Within LAK on r2SCAN geometries, Zr-doped InGaZnO4 (R3m, 6.25% of In sites, 7.7×10²⁰ cm⁻³) (gallium and zinc occupying different crystal layers, neutral dopant superlattice, r2SCAN cell parameters of the undoped host, SOC excluded) (remark: not checked against measurements) is found to have a mean energy of the lowest Zr d level in the conduction band (above the valence band edge) of 4.41 eV, a bottom of the lowest Zr d level in the conduction band (above the valence band edge) of 4.27 eV, a top of the lowest Zr d level in the conduction band (above the valence band edge) of 4.54 eV, a filling of the lowest Zr d level in the conduction band of 0.0 % and a share on Zr of the lowest Zr d level in the conduction band of 61 %. zirconium-doped R3m InGaZnO4 with a dopant concentration of 3.1×10²¹ cm⁻³ (25% of the zinc sites) (gallium and zinc occupying different crystal layers, neutral dopant superlattice, r2SCAN cell parameters of the undoped host, SOC excluded) was studied in LAK on r2SCAN geometries (remark: not checked against measurements; the valence band edge is ill-defined), where its mean energy of the lowest Zr d level in the conduction band (above the valence band edge) equals 4.76 eV, its bottom of the lowest Zr d level in the conduction band (above the valence band edge) equals 4.60 eV, its top of the lowest Zr d level in the conduction band (above the valence band edge) equals 4.80 eV, its filling of the lowest Zr d level in the conduction band equals 0.0 % and its share on Zr of the lowest Zr d level in the conduction band equals 60 %.